Calculated properties

formula  symmetry  case  theory  quadrupole coupling eQVzz/h of ¹¹⁵In [MHz]  net spin on the atom (in its Voronoi cell) [electrons]
bixbyite In2O3  Ia-3  Mo on In's site next to interstitial F, charge +1, spin 1/2, on the In site with 6 O at a mean 2.19 Å, about C1 symmetry, nucleus: In with 6 O at 2.13 to 2.22 Å, 3.42 Å from the atom with the most spin  PBEsol on HSE06 geometries  184  0.010